At the PET-OMAD-S (machine-learned potential) level, ZrNbCAs (P-3m1) (+2.4% equibiaxial strain in (10-10)) shows a strain energy E_s of 17.72 meV atom⁻¹ and an average in-plane stress (σ_xx + σ_yy)/2 (tensile > 0) of 7.354 GPa.
According to MACE-MPA-0 (machine-learned potential), carbon (C2/m) (uniaxial [100] strain of +1%) has a strain energy E_s of 2.157 meV atom⁻¹ and an axial stress under uniaxial loading (tensile positive) of 11.21 GPa.